Computed values

PBEsol+U gives ZnFeC2O6 [R-3] a largest on-site spin moment of 3.726 Bohr magnetons.